Simulation summary

- ordered Mg0.75Zn0.25O (space group Pm-3m), neutral O vacancy (next to 6 Mg), 32-atom host supercell: PBE average outward movement of the atoms coordinating the defect site 0.019 Å, largest displacement magnitude among host-lattice atoms 0.019 Å
- TaN (space group P-62m), neutral N vacancy, 36-atom cell: PBEsol average outward movement of the atoms coordinating the defect site -0.023 Å, largest displacement magnitude among host-lattice atoms 0.106 Å